Simulation summary

La5AgPb3 in P63/mcm, +1.6% biaxial strain in the (10-10) plane by DFT (PBE) (remark: doubtful) → density of states within about 0.4 eV of the Fermi energy 1.014 states/eV per atom
CuAl2-type CrSb2 in I4/mcm, spins alternating (110) planes by DFT (PBEsol) → density of states within about 0.4 eV of the Fermi energy 0.686 states/eV per atom, highest spin moment of any atom 1.929 μ_B, total energy with respect to the ferromagnetically initialized calculation 2.13 meV per Cr atom [expt.: CrSb2 (marcasite/loellingite type, Pnnm): ordered moment 1.94 μB (for Cr, 4 K, neutron diffraction)]
Co3NiSi8 in C2/m, uniaxially strained by +1% along [010] by WC → density of states within about 0.4 eV of the Fermi energy 0.283 states/eV per atom
Sn2S3Se in P-3m1 by r²SCAN+rVV10 → density of states within about 0.4 eV of the Fermi energy 0.148 states/eV per atom
W2Mo2SeTe7 in Pm by DFT (LDA) → density of states within about 0.4 eV of the Fermi energy 0.334 states/eV per atom
WMn3Co4P4 in Pm, biaxially strained by +2.25% in the (100) plane by DFT (PBE) → density of states within about 0.4 eV of the Fermi energy 0.599 states/eV per atom, spin polarization near E_F -14.07 %, highest spin moment of any atom 2.995 μ_B, avg. in-plane stress (+ = tension) 7.422 GPa
Ti3Hf2Zr3Si8 in Pmm2 by DFT (PBE) → density of states within about 0.4 eV of the Fermi energy 0.548 states/eV per atom
AuInBr4 in R-3m by PBE+D3(BJ) → density of states within about 0.4 eV of the Fermi energy 0.928 states/eV per atom
LiCo6B4 in P-6m2, in the LiCo6P4 lattice by rSCAN (remark: doubtful: a control may not isolate what it is meant to, or may not be quite as described) → density of states within about 0.4 eV of the Fermi energy 0.600 states/eV per atom
Mo5B2Si in I4/mcm by DFT (LDA) → density of states within about 0.4 eV of the Fermi energy 0.625 states/eV per atom
La4B2N5 in C2/m, uniaxially strained by +0.8% along [100] by DFT (PBEsol) → density of states within about 0.4 eV of the Fermi energy 0.142 states/eV per atom, E_strained − E_unstrained 0.636 meV per atom, uniaxial normal stress (compression negative) 1.775 GPa
AgSe in Fm-3m by WC → density of states within about 0.4 eV of the Fermi energy 0.475 states/eV per atom
CaFe2O4 in P-1 by DFT (PBE) (remark: not the ground state) → density of states within about 0.4 eV of the Fermi energy 0.635 states/eV per atom, spin polarization near E_F -4.84 %, highest spin moment of any atom 2.655 μ_B [expt.: CaFe2O4 (Pnma): ordered moment 4 μB (for Fe, 4.2 K)]
HfZrNb2O8 in Pmm2, (001) in-plane biaxial strain of +1%, no out-of-plane cell relaxation by DFT (r2SCAN) (remark: doubtful: the average over energy may be far from the value at the Fermi level itself, and can even change the other way) → density of states within about 0.4 eV of the Fermi energy 0.484 states/eV per atom
MnFe2Co9 in P4/mmm by AM05 → density of states within about 0.4 eV of the Fermi energy 1.368 states/eV per atom, spin polarization near E_F -34.65 %, highest spin moment of any atom 2.588 μ_B
PtNi3Si4 in Pm by DFT (PBEsol) → density of states within about 0.4 eV of the Fermi energy 0.272 states/eV per atom